Computed values

bare bixbyite In2O3(111), ligand transfer O* + SOBr2 → O-SOBr* + Br*, which hands Br to a top In atom (originally bonded to 5 O), 1.78 nm² cell by transition-state theory on HSE06-D3(BJ)//r2SCAN+rVV10 (remark: not checked against measurements; the barrier may be largely the molecule's release from another site) => log10 k_ads→TS (s⁻¹) at 150 °C, adsorbed state as reactant 6.6, log10 k_ads→TS (s⁻¹) at 250 °C, adsorbed state as reactant 7.8, log10 k_ads→TS (s⁻¹) at 350 °C, adsorbed state as reactant 8.6
H-terminated Ge(100)-(2×1) (one H per dimer atom), etch step (*Ge)2(*GeH)Ge• + CH2F2(g) → (*Ge)2(*GeH)GeF + CH2F(g) (the dangling bond taking F from CH2F2), 1.28 nm² supercell by r2SCAN+rVV10 (remark: its k-points omit Γ, so the gap may be too wide) => lowest unoccupied eigenvalue of the reacted slab, referenced to the vacuum level, with no gas-phase products present -3.83 eV
chd adsorbed on Rh(111) precovered with 11.9 H per nm², 1.01 nm² cell, chd: 1,3-cyclohexadiene by rev-vdW-DF2 (remark: this method missed its lab check on clean surfaces) => adsorption energy (negative values indicate binding) -1.94 eV, change in E_ads with respect to the pristine surface (positive = less strongly bound) 0.46 eV
otherwise H-covered InN(0001), reaction NH2* + H* → NH3(g) (recombinative desorption) at two neighbouring top atoms (In-NH2 and In-H), H on three top atoms in four, 1.30 nm² cell by transition-state theory on RPBE//r2SCAN+rVV10 (remark: r2SCAN+rVV10 missed its lab check on barriers; the surface rearranged as it relaxed) => log10 k (k in s⁻¹) at 400 °C 5.8, log10 k (k in s⁻¹) at 550 °C 7.3, log10 k (k in s⁻¹) at 700 °C 8.3
clean Ta(110) single-crystal surface, ordered monolayer of the alcohol C18H38O (R-OH → RO* + ½ H2, R = octadecyl), 1-molecule cell, 4.35 molecules/nm² by rev-vdW-DF2 (remark: this kind of calculation missed its lab check; such tilts were far too large) => chain tilt θt away from the perpendicular to the surface 37 °
Ta substituting for Ru at the Σ3 (111)[1-10] symmetric tilt grain boundary in CsCl-type RuAl, 1.62 solute atoms per nm² by r²SCAN (remark: not checked against measurements) => E_seg (best site, relative to the matching site in bulk RuAl, negative if bound) -0.45 eV
Ga-Zn-O in the amorphous phase (Ga:Zn at. ratio 1:2), Zn atom (bonded to 4 O; 3.74 Å from the defect) at an O vacancy (charge 0; the missing O was bonded to 3 Ga; nearest metals Ga at 1.4 Å, Ga at 1.7 Å, Ga at 2.4 Å, Zn at 3.4 Å and Zn at 3.7 Å) by LAK on r2SCAN geometries (remark: such values missed their lab check; a learned potential made the glass; includes a lasting rearrangement of the glass) => ⁶⁷Zn NQCC (C_Q) 11.3 MHz
monoclinic HfO2, (Si_Hf–W_Hf) defect complex, spin magnetic moments of 1 and 2 μB in charge states +1 and 0, respectively, metastable in charge state 0 by HSE (remark: such energies were too low in their lab check) => vertical transition energy for radiative electron capture, initial charge state +1 0.74 eV, vertical photoionization energy for electron emission from charge state 0 2.69 eV
gas-phase dissociation PdCpH⁺ (rearranged) → PdH⁺ + Cp by ωB97M-V//ωB97X-D3(BJ) (remark: not checked against measurements) => fragmentation energy at 0 K 4.13 eV
gaseous InC13H29N2O2, the monomer of In2(C12H26N2O2)2(Me)2 (C12H26N2O2 has SMILES CN(C)CCN(CC(C)(C)[O-])CC(C)(C)[O-]), corresponding to a hypothetical crystal of space group P21/c with a primitive cell of 2 formula units, packed as in the Al analogue by rev-vdW-DF2 => electric dipole moment 5.08 D
short-circuited Mo(110)/wurtzite Al0.67Sc0.33N(0001)/Mo(110) capacitor, 8 cation planes thick, ordered alloy with zigzag chains of the rarer cation, bcc Mo strained to fit the film, single domain, with 1/3 O added for each outermost cation at its top interface, polarized away from the top interface by r2SCAN+rVV10 (remark: not checked against measurements; an interface reacted; includes any change in the interface's reconstruction) => uncorrected oxygen incorporation energy at the stoichiometric interface with respect to O2 at 0 K -3.46 eV per O added
the reaction Al(N(CH3)2)* + H* → Al* + HN(CH3)2* on Al/Cu-terminated η2-CuAl(001) (axes b < c < a) by harmonic transition-state theory on r2SCAN+rVV10//rev-vdW-DF2 (remark: the same calculation in rev-vdW-DF2 missed its lab check on barriers; the saddle is only one stage's, and another may be higher; a lower path, on which other bonds change too, may exist; DFT didn't follow the whole path) => log10 of the forward rate constant in s⁻¹ at 200 °C, per site at unit coverages -3.6, log10 of the forward rate constant in s⁻¹ at 300 °C, per site at unit coverages -0.5, log10 of the forward rate constant in s⁻¹ at 400 °C, per site at unit coverages 1.7, log10 of the reverse reaction rate per site in s⁻¹ at unit coverages and 300 °C 2.9
wurtzite GaN, (F_N–Sc_Ga) defect complex, energetically preferred configuration in each charge state by HSE (remark: not checked against measurements) => defect relaxation volume for q = 0 9.7 Å3, strain derivative of the formation energy in charge state 0 under tensile biaxial strain in the (001) plane -131 meV/%, minimum ∂E_form/∂ε over orientations, uniaxial tension along [100] with lateral relaxation, charge state 0 -55 meV/%, highest slope of formation energy vs. tensile strain among defect orientations, uniaxial stress along [100], charge 0 -39 meV/%
2D In2Te3 monolayer of the α-In2Se3 structure type, in a form with both metals fourfold, on its own relaxed lattice by r²SCAN (remark: not checked against measurements) => energy relative to the polar form 78.53 meV per 5-atom cell
H-terminated Ge(001)-(2×1) except at the reaction site, reaction B2H6(g) → BH3* + BH3(g) (dissociative adsorption; one BH3 stays on the Ge atom) at the two atoms of one dimer (bare Ge and bare P), surface cell area 2.56 nm² by RPBE//r2SCAN+rVV10 (remark: r2SCAN+rVV10 missed its lab check on barriers; a lower path may exist; no saddle was found; the path ends above the lowest product, and the step's own rise may be far lower) => overall activation energy, largest rise from any state to a later one, with desorption included 1.38 eV
reconstructed bare β-Si3N4(0001), one impact of a neutral 15 eV Ar atom, normal incidence, aimed at a point 0.1 Å from the middle of the widest gap between the top atoms, trajectory passing 0.24 Å from N 1.7 Å below the top and 1.54 Å from Si 1.9 Å below the top, slab at 0 K, depth measured down from the host's highest atom, negative above it by r2SCAN molecular dynamics (remark: one trajectory, not a mean) => potential energy change at 1.3 fs -0.03 eV, potential energy change at 8.9 fs 0.26 eV, potential energy change at 16.8 fs 2.32 eV, potential energy change at 24.1 fs 6.29 eV, potential energy change at 28.2 fs 6.99 eV, potential energy change at 64.9 fs 9.24 eV
amorphous form of Ga2O3, O atom (bonded to 3 Ga; 3.69 Å from the defect) at interstitial H (charge -1; as a hydroxyl; nearest metals Ga at 2.5 Å, Ga at 2.5 Å, Ga at 2.7 Å, Ga at 2.9 Å and Ga at 3.1 Å) by LAK on r2SCAN geometries (remark: such values missed their lab check; a learned potential made the glass; metals trap two of the electrons) => ¹⁷O quadrupolar coupling constant C_Q 5.23 MHz
inward diffusion of B at the Mo(100) surface, 1.3 B atoms/nm², from its most stable site up to 2.15 Å deep to that 2.15 to 4.3 Å deep by BEEF-vdW on rescaled rev-vdW-DF2 geometries (remark: not checked against measurements; a host atom moved far off its site; metastable, as a structure with a displaced host atom lies lower; not the effective barrier, as the route passes a lower minimum that would trap the atom) => saddle-point energy relative to the initial site, ZPE not included 2.38 eV
α-cristobalite SiO2(101) bearing 4.9 Si-H bonds per nm², O atom (in OH; bonded to H, and to Si of the surface; accepting an H bond from O) of reacted O3 (split into OH (with H from the slab, on Si) and HO2 (with H from the slab, on Si)), coverage 0.61 × 10¹⁴ cm⁻² by PBEsol ΔSCF on r2SCAN+rVV10 geometries (remark: its lab check passed, but had no case like this; other products may be lower) => EB(O 1s) (adsorbate-free surface E_vac = 0, calibrated to one experimental line) 538.68 eV, XPS chemical shift of O 1s from the substrate component 0.97 eV
Si(100)-(2×1):F with one F on each dimer atom, etch step (*Si)SiF3 + Cl(g) → *Si• + SiClF3(g) (Cl• breaking the last Si-Si back bond; once the site has reacted with 2 F2), surface unit cell of 1.18 nm² by HSE06-D3(BJ)//r2SCAN+rVV10 with a ωB97M-V cluster correction (remark: not checked against measurements; without the halogen atom's spin-orbit coupling) => adsorption energy of the unreacted molecule (negative = exothermic) -0.13 eV, E_rxn, isolated reactants to isolated products -2.38 eV
gas-phase protolytic ligand exchange between IrF6 and (CH3)2NNH2 forming Ir(CH3N(CH3)NH)F5 and HF by ωB97X-D3(BJ) => internuclear separation of the reacting Ir–F bond in the first reactant 1.83 Å, Ir-F Mayer BO (reacting bond, reactant 1) 0.96, net charge on the Ir atom in reactant 1 by Hirshfeld partitioning 0.87 e, R_H–N (reacting bond in reactant 2) 1.01 Å, BO_Mayer(H–N) of the reacting bond in reactant 2 0.99
hydroxylated (0001) surface of α-Al2O3 with a bridging OH density of 15.3 nm⁻², C atom (in C13H17HfO; bonded to H and 2 C; one of 3 alike) of the adsorbed product of the step O-H* + Hf(MeCp)2Me(OMe) → O-Hf(MeCp)2(OMe)* + CH4, coverage 0.73 × 10¹⁴ cm⁻² by r2SCAN ΔSCF on r2SCAN+rVV10 geometries (remark: not checked against measurements; the product may have lower forms) => core-level C 1s binding-energy shift (relative to C bonded to H, 2 C and Hf in gaseous Hf(MeCp)2Me(OMe), a mean over 4 such atoms) -2.63 eV, initial-state part of the C 1s shift (relative to C bonded to H, 2 C and Hf in gaseous Hf(MeCp)2Me(OMe), a mean over 4 such atoms) -1.92 eV, final-state (screening) part of the C 1s shift (relative to C bonded to H, 2 C and Hf in gaseous Hf(MeCp)2Me(OMe), a mean over 4 such atoms) -0.71 eV
monoclinic ZrO2 (P21/c), Ge on Zr's site next to Si on Zr's site, charge -1, spin 1/2, about C1 symmetry, nucleus: O with 3 Zr at 2.12 to 2.19 Å, 2.57 Å from the atom with the most spin by HSE (remark: this charge is never the stable one) => p-orbital spin population in the atom's PAW sphere 0.065 electrons
amorphous InGaZnO4 with 6.9 OH per nm², band of the bend of OH bonded to two Zn (one mode per cell) at the reacting site after the step O-H* + TiCl4 → O-TiCl3* + HCl, 1.2 nm² cell by GGA-PBEsol (remark: not checked against measurements; one small patch, and a learned potential made the glass; the product may have lower forms) => per-cell infrared absorption intensity for light polarized normal to the surface 0.2 km/mol
Hf0.5Zr0.5O2, tetragonal, S.G. P42/nmc, 6.25% of cation sites occupied by Sn, epitaxially strained to the (111) plane of the polar phase at +2% biaxial strain, in its own lowest-energy orientation, single Hf15Zr15Sn2O64 SQS by GGA-PBEsol (remark: the same calculation in r2SCAN+rVV10 missed its lab check; the tetragonal cell is distorted, and is tetragonal only on average) => mean static relative permittivity at constant strain 42.6, static permittivity normal to the film at fixed strain, with its fourfold axis at about 55° to the film's normal 28.4, lowest principal low-frequency permittivity at constant strain, electronic plus ionic 18.8, intermediate principal low-frequency dielectric constant at constant strain, ionic plus electronic 34.3, highest principal component of the static clamped-strain permittivity 74.8
clean C54-TiSi2(001), C atom (bonded to H and 2 C; one of 5 alike) of intact adsorbed aniline, coverage 0.64 × 10¹⁴ cm⁻² by r2SCAN ΔSCF on r2SCAN+rVV10 geometries (remark: not checked against measurements; the thin slab distorts; the surface is metastable, as it has a lower form; a bond of the surface opens) => core-level C 1s binding-energy shift (relative to C bonded to H and 2 C in gaseous aniline, a mean over 5 such atoms, after adding the adsorbate-free surface's work function) -1.39 eV, initial-state part of the C 1s shift (relative to C bonded to H and 2 C in gaseous aniline, a mean over 5 such atoms, after adding the adsorbate-free surface's work function) 1.25 eV, final-state (screening) part of the C 1s shift (relative to C bonded to H and 2 C in gaseous aniline, a mean over 5 such atoms, after adding the adsorbate-free surface's work function) -2.64 eV
CuPd (Pm-3m), cleavage on the (110) plane, cut between atomic planes 2.11 Å apart, with Cu and Pd outermost on both sides by PBEsol on rescaled r2SCAN geometries (remark: not checked against measurements) => relaxed W_sep (1×1 cell, total for the two surfaces) 3.52 J/m^2, rigid W_sep (both faces together, unrelaxed) 3.52 J/m^2, maximum traction under rigid separation (estimated at the r2SCAN peak-traction opening) 25.8 GPa
MoSi2 (I4/mmm), cleavage through a sheet of Al on Mo sites in the (001) plane, C11b structure, 2.44 Al per nm² or 1 per 4 primitive cells of the plane, neutral cell, cut between atomic planes 1.33 Å apart, with Si outermost on both sides by r²SCAN (remark: not checked against measurements) => change in unrelaxed cleavage energy per Al atom with respect to the pristine crystal -1.81 eV, maximum traction under rigid separation 31.9 GPa, peak traction change Δσ_max/σ_max,0 relative to the pure crystal -9.8 %
gaseous SnH3(NMe2), name: (dimethylamido)trihydridotin by binary-encounter-Bethe (BEB) theory on G0W0 levels//ωB97X-D3(BJ) (remark: not checked against measurements) => 70 eV total electron ionisation (EI) cross-section 14.0 Å², 100 eV total electron ionisation (EI) cross-section 13.3 Å², 200 eV total electron ionisation (EI) cross-section 10.2 Å², 500 eV total electron ionisation (EI) cross-section 5.83 Å², 1000 eV total electron ionisation (EI) cross-section 3.49 Å²
In-Zn-O in the amorphous phase (In:Zn at. ratio 1:1), O atom (bonded to 2 In and 2 Zn; 3.94 Å from the defect) at an O vacancy (charge 0; the missing O was bonded to 3 In and 1 Zn; nearest metals Zn at 1.6 Å, In at 2.0 Å, In at 2.0 Å, In at 2.9 Å and In at 3.1 Å) by r²SCAN (remark: such values missed their lab check; a learned potential made the glass) => ¹⁷O quadrupolar coupling constant C_Q 2.86 MHz, electric-field-gradient (EFG) asymmetry η 0.52
MgZn3Se4 (P-43m), Y on Mg's site, an ordered alloy, in the growth that favours it most, with chemical potentials relative to the elements of -2.95 eV for Y and -1.24 eV for Mg by r2SCAN with HSE06 band edges (remark: not checked against measurements) => formation energy at the VBM for charge state +1 -0.49 eV, formation energy at the VBM for charge state -1 5.22 eV, midgap formation energy 0.83 eV
In-Ga-O in the amorphous phase (In:Ga at. ratio 2:1), O atom (bonded to 2 In and 1 Ga; 3.42 Å from the defect) at an O vacancy (charge 0; the missing O was bonded to 2 In and 2 Ga; nearest metals In at 1.8 Å, Ga at 1.8 Å, In at 2.1 Å, Ga at 2.3 Å and Ga at 3.7 Å) by r²SCAN (remark: not checked against measurements; a learned potential made the glass; with the core hole its sign may differ) => O 1s binding energy shift in the initial-state approximation, relative to the O mean in the pristine film -0.30 eV, O 1s binding energy shift in the initial-state approximation, relative to the same atom without the defect 0.36 eV